DFT results

crystal; case; theory; remark; thermochemical threshold energy at 0 K [eV]
the gas-phase dissociative ionization e⁻ + CClBrI2 → CBrI2⁺ + Cl + 2 e⁻; -; r2SCAN-D4//ωB97X-D3(BJ); -; 10.18
dissociative electron ionisation of an isolated OsI4 molecule into OsI3⁺, atomic iodine and 2 outgoing electrons; -; r2SCAN-D4//ωB97X-D3(BJ); not checked against measurements; 10.05
gas-phase dissociative electron attachment e⁻ + SnH3(NMe2) → SnH3 + NMe2⁻; -; B2GP-PLYP-D3(BJ)//ωB97X-D3(BJ); not checked against measurements; 2.12
the gas-phase ion-pair formation e⁻ + IrOBr → IrO⁺ + Br⁻ + e⁻; -; B2GP-PLYP-D3(BJ)//ωB97X-D3(BJ); not checked against measurements; 9.93
dipolar dissociation (DD) channel e⁻ + CrO2F → F⁻ + [CrO2]⁺ + e⁻ (gas phase); -; B2GP-PLYP-D3(BJ)//ωB97X-D3(BJ); "not checked against measurements; the double hybrid and the other functionals disagree; spin-contaminated"; 8.66
gas-phase dissociative ionization e⁻ + AlMe(NMe2) → Al(NMe2)⁺ + CH3 + 2 e⁻; -; PBE0-D3(BJ)//ωB97X-D3(BJ); not checked against measurements; 9.45
gas-phase dissociative ionization e⁻ + ZnMe2 → ZnMe⁺ + CH3 + 2 e⁻; -; r2SCAN-D4//ωB97X-D3(BJ); not checked against measurements; 10.38
the gas-phase ion-pair formation e⁻ + Mo(NtBu)2Cl → Mo(NtBu)Cl⁻ + NtBu⁺ (rearranged) + e⁻; -; ωB97M-V//ωB97X-D3(BJ); not checked against measurements; 8.93
dissociative attachment process e + SiH2Br2 → Br + SiH2Br⁻ in the gas phase; -; PBE0-D3(BJ)//ωB97X-D3(BJ); not checked against measurements; 1.97
gas-phase dissociative electron attachment e⁻ + SiH3(iPr-amd) → SiH2(iPr-amd)⁻ (rearranged) + H; iPr-amd: N,N'-diisopropylacetamidinato; r2SCAN-D4//ωB97X-D3(BJ); not checked against measurements; 2.29
gas-phase ion-pair formation e⁻ + BMeF → BMe⁺ + F⁻ + e⁻; -; r2SCAN-D4//ωB97X-D3(BJ); not checked against measurements; 11.42
process e⁻ + Co(CO)2(NO)(PH3) → Co(CO)2(NO)⁻ + PH3 (DEA, gas phase); -; PBE0-D3(BJ)//ωB97X-D3(BJ); not checked against measurements; -0.52
gas-phase dissociative ionization e⁻ + MoCp(CO)2 → Mo(CO)2⁺ + Cp + 2 e⁻; -; B2GP-PLYP-D3(BJ)//ωB97X-D3(BJ); not checked against measurements; 11.74
gas-phase dissociative electron attachment e⁻ + SiMe2(NiPr2) → SiMe2 + NiPr2⁻; -; ωB97M-V//ωB97X-D3(BJ); not checked against measurements; 1.93
the gas-phase dissociative ionization e⁻ + TiF2(NH3) → TiF(NH3) + F⁺ + 2 e⁻; -; r2SCAN-D4//ωB97X-D3(BJ); "not checked against measurements; a ground state's spin is unsure"; 24.14
dissociative attachment process e + CFCl → F + CCl⁻ in the gas phase; -; CCSD(T)//ωB97X-D3(BJ); not checked against measurements; 3.75